Calculated properties

tantalum trialuminide (I4/mmm) (D0₂₂, isotropic in-plane tension of (110), free to relax along the normal) was studied in r²SCAN, where its initial slope of the equibiaxial stress–strain curve equals 365 GPa.
WC (P-6m2) (WC-type structure, in biaxial tension in (0001), equal strains in the plane, free along its normal) was studied in r²SCAN, where its initial slope of the equibiaxial stress–strain curve equals 919 GPa.